Computed values

With r2SCAN+rVV10, we obtain for one HCl molecule in amorphous GeSe2 (at one cell's bottleneck, in a ring of 10 Ge and 10 Se atoms, centred 2.49 Å from the nearest atom of the undisturbed glass, closest contact H to Se 2.03 Å, at the transition state) (remark: a learned potential made the glass) a harmonic wavenumber ν̃ of the highest-frequency guest mode in a rigid glass matrix of 2030 cm^-1, a 2nd highest harmonic normal-mode frequency of the gas species with the glass network fixed of 590 cm^-1, a 3rd highest harmonic frequency of the guest (host atoms fixed) of 550 cm^-1, a 4th highest harmonic frequency from the guest-only partial Hessian of 200 cm^-1 and a 5th highest harmonic frequency from the guest-only partial Hessian of 120 cm^-1.